When the reaction Ru(PhEt)(chd)* + O* → Ru(PhEt)* + cyclo[CH(O)CH2CH2CHCHCH]* on Ru(10-11) (PhEt: ethylbenzene, chd: 1,3-cyclohexadiene) is calculated with harmonic transition-state theory on RPBE//rev-vdW-DF2 (remark: a lower path, on which other bonds change too, may exist; the path's real top is probably higher; only an estimate, as no saddle converged), the log10 of the backward rate constant in s⁻¹ (300 °C, per site at unit coverages) is -41.7.

When the reaction Si2Cl6* → SiCl2SiCl3* + Cl* on Si/Ti-terminated C54-TiSi2(131) (axes a < b < c) is calculated with harmonic transition-state theory on RPBE//rev-vdW-DF2 (remark: the saddle is mainly another motion than the bond's breaking), the log10 of the backward rate constant in s⁻¹ (300 °C, per site at unit coverages) is -10.8 and the log10 of the reaction probability per collision from the gas (300 °C) is -9.4.

We ran harmonic transition-state theory on RPBE//rev-vdW-DF2 on NH₃* + F* → NH₂* + HF* on Rh(111) (11.9 F/nm² precoverage) (cell cross-section 1.01 nm^2) (remark: an adsorbed state may be short-lived; the layer rearranges into a higher form than its reference, and a lower one may exist; the barrier may be too high, as the path starts above the reactants' lowest state; the saddle has no imaginary mode on a rigid slab) and found that its log10 of the backward rate constant in s⁻¹ (300 °C, per site at unit coverages) is 1.0.

We ran harmonic transition-state theory on r2SCAN+rVV10//rev-vdW-DF2 on N₂O* dissociation to NO* and N* on the Ir(111) surface at a Cp precoverage of 1.9 nm⁻² (cell cross-section 1.61 nm^2) (remark: the same calculation in rev-vdW-DF2 missed its lab check on clean surfaces' barriers; the layer has a lower arrangement that the search missed; the barrier may be too high, as the path starts above the reactants' lowest state; counts from the reactant's rearranged layer; the top may be too high, as its layer is in a higher form than the reactant's) and found that its log10 of the backward rate constant in s⁻¹ (300 °C, per site at unit coverages) is -3.3 and its log10 of the reaction probability per collision from the gas (300 °C, if the layer doesn't block it) is -1.2.

We ran harmonic transition-state theory on optB88-vdW//rev-vdW-DF2 on *SiH₃SiH₂SiH₂ decomposition to *SiH₂SiH₂ + *SiH₃ over the Ni/Si-terminated (010) facet of NiSi (lattice constants b < a < c) (remark: the same calculation in rev-vdW-DF2 missed its lab check on barriers; a pose with a barely broken bond is lower) and found that its log10 of the backward rate constant in s⁻¹ (300 °C, per site at unit coverages) is 5.0.

We ran harmonic transition-state theory on rev-vdW-DF2 on the reaction CoCl2* → CoCl* + Cl* on Si-terminated CoSi2(111) precovered with 16.1 Si per nm² (1.12 nm² cell) (remark: this method missed its lab check on clean surfaces' barriers) and found that its log10 of the backward rate constant in s⁻¹ (300 °C, per site at unit coverages) is 4.2 and its log10 of the reaction probability per collision from the gas (300 °C) is 0.0.

When the reaction CHC* → CH* + C* on Si-terminated HfSi(210) (axes b < c < a) is calculated with harmonic transition-state theory on optB88-vdW//rev-vdW-DF2 (remark: the same calculation in rev-vdW-DF2 missed its lab check on barriers; the surface itself rearranges), the log10 of the backward rate constant in s⁻¹ (300 °C, per site at unit coverages) is 1.5.

We ran harmonic transition-state theory on RPBE//rev-vdW-DF2 on the reaction Al(C2H5)3Cl* + ZrCpCl2* → Zr(C2H5)CpCl2* + Al(C2H5)2Cl* on Al-terminated D023-ZrAl3(110) (remark: a bond is so stretched that an adsorbate may be little more than its pieces; further bonds break past the saddle) and found that its log10 of the backward rate constant in s⁻¹ (300 °C, per site at unit coverages) is -0.4.

We ran harmonic transition-state theory on optB88-vdW//rev-vdW-DF2 on the reaction Ta(CH3)2(NH2)Cl2* → Ta(CH3)2Cl2* + NH2* on N-terminated ε-TaN(10-11) (remark: the same calculation in rev-vdW-DF2 missed its lab check on barriers) and found that its log10 of the backward rate constant in s⁻¹ (300 °C, per site at unit coverages) is 4.3.

We ran harmonic transition-state theory on RPBE//rev-vdW-DF2 on the reaction SiCl4* → SiCl3* + Cl* on Si-terminated PtSi(011) (axes b < a < c) precovered with 5.1 Cl per nm² (cell cross-section 1.58 nm^2) (remark: the surface itself rearranges; the layer rearranges into a higher form than its reference, and a lower one may exist; the barrier may be too high, as the path starts above the reactants' lowest state) and found that its log10 of the backward rate constant in s⁻¹ (300 °C, per site at unit coverages) is 6.7.

We ran harmonic transition-state theory on r2SCAN+rVV10//rev-vdW-DF2 on H₂O* dissociation to OH* and H* on the Mo(321) surface at a Cp precoverage of 2.4 nm⁻² (cell cross-section 1.67 nm^2) (remark: the same calculation in rev-vdW-DF2 missed its lab check on clean surfaces' barriers; the layer rearranges into a lower form than its reference; the layer has a lower arrangement that the search missed) and found that its log10 of the backward rate constant in s⁻¹ (300 °C, per site at unit coverages) is -5.9.

We ran harmonic transition-state theory on r2SCAN+rVV10//rev-vdW-DF2 on bond scission in WO₂* giving WO* + O* on Si-terminated tetragonal WSi₂(112) after adsorption of an additional 16.9 Si atoms nm⁻² (cell cross-section 1.24 nm^2) (remark: the same calculation in rev-vdW-DF2 missed its lab check on clean surfaces' barriers; the surface itself rearranges; the layer rearranges into a lower form than its reference; the layer has a lower arrangement that the search missed) and found that its log10 of the backward rate constant in s⁻¹ (300 °C, per site at unit coverages) is 2.4.

We ran harmonic transition-state theory on RPBE//rev-vdW-DF2 on Al(CH₃)₃* → Al(CH₃)₂* + CH₃* on the (110) face of NiAl, Al/Ni-terminated, with 3.2 CH₂CHCH₂ nm⁻² preadsorbed (cell cross-section 0.94 nm^2) (remark: the saddle has no imaginary mode on a rigid slab) and found that its log10 of the backward rate constant in s⁻¹ (300 °C, per site at unit coverages) is 4.4.

When the H-transfer step from adsorbed CoH(PF₃)₃ to the Co(0001) surface, CoH(PF₃)₃* → Co(PF₃)₃* + H* is calculated with harmonic transition-state theory on rev-vdW-DF2 (remark: this method missed its lab check on barriers; a bond is so stretched that an adsorbate may be little more than its pieces; a ligand is bound by another atom than usual), the log10 of the backward rate constant in s⁻¹ (300 °C, per site at unit coverages) is 7.8.

When Si₂H₆* → SiH₃SiH₂* + H* on Br-precovered, Si-terminated NbSi₂(101̄2) (6.5 Br/nm²) (cell cross-section 1.53 nm^2) is calculated with harmonic transition-state theory on r2SCAN+rVV10//rev-vdW-DF2 (remark: the same calculation in rev-vdW-DF2 missed its lab check on clean surfaces' barriers; the surface itself rearranges; the layer rearranges into a higher form than its reference, and a lower one may exist; an adsorbed state may be short-lived; the saddle has no imaginary mode on a rigid slab; DFT didn't follow the whole path), the log10 of the backward rate constant in s⁻¹ (300 °C, per site at unit coverages) is 2.7.

When the reaction W(C6H6)2* → W(cyclo[CCHCHCHCHCH])(C6H6)* + H* on W(110) is calculated with harmonic transition-state theory on r2SCAN+rVV10//rev-vdW-DF2 (remark: the same calculation in rev-vdW-DF2 missed its lab check on barriers; an adsorbate's ring lies on the surface, and has nearly left its metal), the log10 of the backward rate constant in s⁻¹ (300 °C, per site at unit coverages) is -36.1.

When the transfer of one hydrogen atom from CoH(PF₃)₄* to the surface, leaving Co(PF₃)₄*, on Co/Si-terminated CoSi(100) with Si preadsorbed at an areal density of 12.8 nm⁻² (cell cross-section 1.56 nm^2) is calculated with harmonic transition-state theory on RPBE//rev-vdW-DF2 (remark: no saddle was found on the path), the log10 of the backward rate constant in s⁻¹ (300 °C, per site at unit coverages) is 3.0 and the log10 of the reaction probability per collision from the gas (300 °C) is -11.9.

When the reaction Al(EtCp)I2* → AlI2* + (EtCp)* on Al-terminated Ni2Al3(10-11) is calculated with harmonic transition-state theory on optB88-vdW//rev-vdW-DF2 (remark: the same calculation in rev-vdW-DF2 missed its lab check on barriers), the log10 of the backward rate constant in s⁻¹ (300 °C, per site at unit coverages) is 4.7 and the log10 of the reaction probability per collision from the gas (300 °C) is 0.0.

We ran harmonic transition-state theory on rev-vdW-DF2 on the splitting of adsorbed SiH₃N(C(CH₃)(NCH₃))(CH₃) into surface-bound SiH₃ and N,N'-dimethylacetamidinate fragments on the (111) face of nickel (Me-amd: N,N'-dimethylacetamidinate) (remark: this method missed its lab check on barriers; it probably has a faster way to split; only an estimate, as no saddle converged; a reactant or product has no intact minimum) and found that its log10 of the backward rate constant in s⁻¹ (300 °C, per site at unit coverages) is -7.7.

We ran harmonic transition-state theory on optB88-vdW//rev-vdW-DF2 on the reaction Co(acac)3* → Co(acac)2* + acac* on Al/Co-terminated CoAl(110) (acac: acetylacetonate) (remark: the same calculation in rev-vdW-DF2 missed its lab check on barriers; the program warned about an electronic state; DFT didn't follow the whole path) and found that its log10 of the backward rate constant in s⁻¹ (300 °C, per site at unit coverages) is -3.0.

We ran harmonic transition-state theory on rev-vdW-DF2 on the surface reaction AlH(CH₃)₂(ads) → Al(CH₃)₂(ads) + H(ads) on Al/Ir-terminated IrAl(110) initially covered with 9.8 F adatoms per nm² (cell cross-section 1.02 nm^2) (remark: this method missed its lab check on clean surfaces' barriers; the surface itself rearranges; an adsorbed state may be short-lived; the layer has a lower arrangement that the search missed; the saddle has no imaginary mode on a rigid slab; the layer rearranges into a higher form than its reference, and a lower one may exist; the search may have missed a lower arrangement of the layer; may include a further rebuilding of the surface) and found that its log10 of the backward rate constant in s⁻¹ (300 °C, per site at unit coverages) is 9.1.

When the reaction H2* → 2 H* on Si-terminated Mo3Si(110) precovered with 17.7 H per nm² (cell cross-section 1.35 nm^2) is calculated with harmonic transition-state theory on optB88-vdW//rev-vdW-DF2 (remark: the same calculation in rev-vdW-DF2 missed its lab check on clean surfaces' barriers; the layer rearranges into a higher form than its reference, and a lower one may exist; an adsorbed state may be short-lived; the search may have missed a lower arrangement of the layer), the log10 of the backward rate constant in s⁻¹ (300 °C, per site at unit coverages) is 10.5.

We ran harmonic transition-state theory on optB88-vdW//rev-vdW-DF2 on dissociation of adsorbed cyclo[C(CH₂CH₃)CH₂CH₂CH₂CH₂] into cyclo[C(CH₂CH₃)CH₂CH₂CH₂CH]* and H* on Al/Ru-terminated RuAl(110) (remark: the same calculation in rev-vdW-DF2 missed its lab check on barriers) and found that its log10 of the backward rate constant in s⁻¹ (300 °C, per site at unit coverages) is 6.4.

We ran harmonic transition-state theory on r2SCAN+rVV10//rev-vdW-DF2 on the reaction Ti(NH3)CpCl* → Ti(NH3)(Cp)* + Cl* on N/Ti-terminated TiN(100) (remark: the same calculation in rev-vdW-DF2 missed its lab check on barriers; a lower minimum than the products' lies just after the saddle) and found that its log10 of the backward rate constant in s⁻¹ (300 °C, per site at unit coverages) is 13.1.

When the reaction Ti(CH3)Cp2* → Ti(CH3)(Cp)* + (Cp)* on Si/Ti-terminated Ti5Si3(0001) is calculated with harmonic transition-state theory on r2SCAN+rVV10//rev-vdW-DF2 (remark: the same calculation in rev-vdW-DF2 missed its lab check on barriers; run without spin, with rev-vdW-DF2's change with spin added; the program warned about an electronic state; an earlier saddle may be higher), the log10 of the backward rate constant in s⁻¹ (300 °C, per site at unit coverages) is 4.2.

We ran harmonic transition-state theory on optB88-vdW//rev-vdW-DF2 on the decomposition of surface-bound SiH₃CH₃ to surface-bound SiH₂CH₃ and H on Si-terminated IrSi(011) (b < a < c) bearing an F precoverage of 5.1 per nm² (cell cross-section 1.57 nm^2) (remark: the same calculation in rev-vdW-DF2 missed its lab check on clean surfaces' barriers) and found that its log10 of the backward rate constant in s⁻¹ (300 °C, per site at unit coverages) is 0.0.

We ran harmonic transition-state theory on r2SCAN+rVV10//rev-vdW-DF2 on the reaction Cu(CH3)* + H* → Cu* + CH4* on Al/Cu-terminated η2-CuAl(001) (axes b < c < a) (remark: the same calculation in rev-vdW-DF2 missed its lab check on barriers) and found that its log10 of the backward rate constant in s⁻¹ (300 °C, per site at unit coverages) is 4.8.

We ran harmonic transition-state theory on r2SCAN+rVV10//rev-vdW-DF2 on the reaction SiH3CH3* → CH3* + SiH3* on Ni-terminated δ-Ni2Si(100) (axes b < a < c) precovered with 2.9 PF3 per nm² (cell cross-section 1.05 nm^2) (remark: the same calculation in rev-vdW-DF2 missed its lab check on clean surfaces' barriers; the layer rearranges into a higher form than its reference, and a lower one may exist; the barrier may be too high, as the path starts above the reactants' lowest state) and found that its log10 of the backward rate constant in s⁻¹ (300 °C, per site at unit coverages) is -0.3.

We ran harmonic transition-state theory on optB88-vdW//rev-vdW-DF2 on the decomposition of SiH₄* to SiH₃* + H* over silicon-terminated tetragonal MoSi₂(112) with preadsorbed chlorine (4.8 atoms/nm²) (cell cross-section 1.24 nm^2) (remark: the same calculation in rev-vdW-DF2 missed its lab check on clean surfaces' barriers; the surface itself rearranges; the layer rearranges into a higher form than its reference, and a lower one may exist; the saddle has no imaginary mode on a rigid slab) and found that its log10 of the backward rate constant in s⁻¹ (300 °C, per site at unit coverages) is 5.5.

We ran harmonic transition-state theory on optB88-vdW//rev-vdW-DF2 on Si₃H₈* → SiH₃SiHSiH₃* + H* over Si-terminated TaSi₂(101̄2) in the presence of 3.9 N(CH₃)₂ per nm² (cell cross-section 1.53 nm^2) (remark: the same calculation in rev-vdW-DF2 missed its lab check on clean surfaces' barriers; the surface itself rearranges; the layer rearranges into a higher form than its reference, and a lower one may exist; an adsorbed state may be short-lived; the saddle has no imaginary mode on a rigid slab; the saddle is mainly another motion than the bond's breaking) and found that its log10 of the backward rate constant in s⁻¹ (300 °C, per site at unit coverages) is -0.4.